First-principles data

rhombohedral BaZn2Si (R3m)
functional: DFT-HSE06
K0: 40 GPa

tetragonal LiCd2GaSe4 (I-4)
functional: DFT-r2SCAN
remark: without LO-TO splitting
maximum zone-center phonon frequency (no LO-TO splitting): 355 1/cm